Calculated properties

Calculations on a (100) slab of ScMgAl₂ (P4/mmm) with r²SCAN+rVV10 yield a γ_surf of 1.45 J m⁻². With r²SCAN+U, we obtain for NaNdFeWO6 (P21) a formation enthalpy of -2.55 eV/atom. Calculations on Cu12NbO4(PO4)3 (P3m1) with r²SCANh yield a calculated Eg^SOC of 1.17 eV, a density ρ of 5.30 g/cm3 and an energy relative to the most stable decomposition products of 135 meV/atom. Calculations on CoNi₈ (P3̄m1) with DFT (r2SCAN) yield a modulus of elasticity in shear of 109 GPa and a Young's modulus E of 281 GPa.